## AlInCu [Ima2]
r²SCAN results
mean In–neighbor distance (15 nearest neighbors): 3.087 Å